Calculated properties

tetragonal Mg2HfZr7Zn2 (space group I4mm, tetragonal) was studied in rVV10, where its near-Fermi-level density of states (DOS, window half-width ≈ 0.4 eV) equals 0.947 states/eV per atom.
Within vdW-DF2, trigonal TaV2N3 (space group P31m, trigonal) is found to have a near-Fermi-level density of states (DOS, window half-width ≈ 0.4 eV) of 0.682 states/eV per atom.
Within BLYP, orthorhombic Ca2NiRh (space group Immm, orthorhombic) is found to have a near-Fermi-level density of states (DOS, window half-width ≈ 0.4 eV) of 0.553 states/eV per atom.
Within MS0, orthorhombic Zn2HgSnS4 (space group Pmm2, orthorhombic) is found to have a near-Fermi-level density of states (DOS, window half-width ≈ 0.4 eV) of 0.158 states/eV per atom.
Within MS1, hexagonal Mo2RuAl3 (space group P6_3/mmc, hexagonal) is found to have a near-Fermi-level density of states (DOS, window half-width ≈ 0.4 eV) of 0.527 states/eV per atom.
tetragonal IrNiCu4 (space group P4/mmm, tetragonal) was studied in GGA-PBEsol, where its near-Fermi-level density of states (DOS, window half-width ≈ 0.4 eV) equals 0.838 states/eV per atom.
tetragonal Mg5CdZn4Sn2 (space group I4/mmm, tetragonal) was studied in GGA-PBEsol, where its near-Fermi-level density of states (DOS, window half-width ≈ 0.4 eV) equals 0.341 states/eV per atom.
Within vdW-DF3-opt2, monoclinic Ga4N3As (space group Cm, monoclinic) is found to have a near-Fermi-level density of states (DOS, window half-width ≈ 0.4 eV) of 0.073 states/eV per atom.
NbS (space group P-6m2) was studied in GGA-PBEsol, where its near-Fermi-level density of states (DOS, window half-width ≈ 0.4 eV) equals 0.577 states/eV per atom, its Hill shear modulus equals 108.3 GPa, its Young's modulus E in the Hill approximation equals 274.9 GPa, its C11 equals 303.4 GPa, its C12 equals 121.3 GPa and its C13 equals 140.7 GPa.
Within GGA-PBEsol, orthorhombic Pd2Ag2Ga (space group Fmmm, orthorhombic) is found to have a near-Fermi-level density of states (DOS, window half-width ≈ 0.4 eV) of 0.275 states/eV per atom and a highest Gamma-point phonon wavenumber of the calculated cell of 230.2 cm⁻¹.
triclinic Sr4Au4In3Ag (space group P1, triclinic) was studied in GGA-PBEsol, where its near-Fermi-level density of states (DOS, window half-width ≈ 0.4 eV) equals 0.517 states/eV per atom, its Hill shear modulus equals 15.26 GPa, its Young's modulus E in the Hill approximation equals 41.82 GPa, its highest Gamma-point phonon wavenumber of the calculated cell equals 145.8 cm⁻¹, its ΔH_mix relative to SrAuAg (C2/m) and SrAuIn (C2/m) equals 8.195 meV/atom and its Hill-averaged Poisson ratio equals 0.370.
Within optB88-vdW, tetragonal Sr4Sc4In3Ga (space group I4mm, tetragonal) (uniaxial strain ε = +1% along [110]) is found to have a near-Fermi-level density of states (DOS, window half-width ≈ 0.4 eV) of 0.740 states/eV per atom.
Within SCAN+rVV10, tetragonal TaPdRhAl (space group I4/mmm, tetragonal) is found to have a near-Fermi-level density of states (DOS, window half-width ≈ 0.4 eV) of 0.377 states/eV per atom and a ΔH_mix relative to TaRh2Al (P4/mmm) and TaPd2Al (P4/mmm) of -12.19 meV/atom.
monoclinic Zr6C5 (space group C2/m, monoclinic) was studied in LAK, where its near-Fermi-level density of states (DOS, window half-width ≈ 0.4 eV) equals 0.236 states/eV per atom.
Within r²SCAN, orthorhombic Co3NiV2Si6 (space group Fmm2, orthorhombic) is found to have a near-Fermi-level density of states (DOS, window half-width ≈ 0.4 eV) of 0.335 states/eV per atom, a highest Gamma-point phonon wavenumber of the calculated cell of 434.9 cm⁻¹ and a ΔH_mix relative to Co2VSi3 (P-4m2) and Ni2VSi3 (P-4m2) of -32.99 meV/atom.
cubic Y3InO (space group Pm-3m, cubic) was studied in r²SCAN, where its near-Fermi-level density of states (DOS, window half-width ≈ 0.4 eV) equals 0.623 states/eV per atom.
monoclinic CdSnAsSb (space group Cm, monoclinic) was studied in r²SCAN, where its near-Fermi-level density of states (DOS, window half-width ≈ 0.4 eV) equals 0.073 states/eV per atom.
Within r²SCAN, tetragonal Au2InBi2Sb (space group P-4m2, tetragonal) is found to have a near-Fermi-level density of states (DOS, window half-width ≈ 0.4 eV) of 0.419 states/eV per atom and a highest Gamma-point phonon wavenumber of the calculated cell of 117.5 cm⁻¹.
Ba4Co2Ag2CN (space group I4/mmm) was studied in HSE, where its near-Fermi-level density of states (DOS, window half-width ≈ 0.4 eV) equals 0.371 states/eV per atom and its highest Gamma-point phonon wavenumber of the calculated cell equals 719.1 cm⁻¹.
Within GGA-PBEsol, orthorhombic W3TiSe4Te4 (space group Pmm2, orthorhombic) is found to have a near-Fermi-level density of states (DOS, window half-width ≈ 0.4 eV) of 0.407 states/eV per atom.
hexagonal Mg3CdB8 (space group P6/mmm, hexagonal) was studied in HSE, where its near-Fermi-level density of states (DOS, window half-width ≈ 0.4 eV) equals 0.171 states/eV per atom, its highest Gamma-point phonon wavenumber of the calculated cell equals 792.6 cm⁻¹ and its ΔH_mix relative to MgB2 (P6/mmm) and CdB2 (P6/mmm) equals 4.831 meV/atom.
Within DFT-LDA, monoclinic HfZrBr5Cl (space group Cm, monoclinic) is found to have a near-Fermi-level density of states (DOS, window half-width ≈ 0.4 eV) of 0.544 states/eV per atom.
trigonal Sr3NbSn2O9 (space group P-3m1, trigonal) was studied in vdW-DF-cx, where its near-Fermi-level density of states (DOS, window half-width ≈ 0.4 eV) equals 0.435 states/eV per atom.
Within r²SCAN, orthorhombic Ag2PdPt5 (space group Amm2, orthorhombic) is found to have a near-Fermi-level density of states (DOS, window half-width ≈ 0.4 eV) of 0.990 states/eV per atom, a Hill shear modulus of 55.54 GPa, a Young's modulus E in the Hill approximation of 152.7 GPa, a highest Gamma-point phonon wavenumber of the calculated cell of 202.6 cm⁻¹, a ΔH_mix relative to Ag3Pt5 (Amm2) and Pd3Pt5 (Amm2) of -9.280 meV/atom and a Hill-averaged Poisson ratio of 0.375.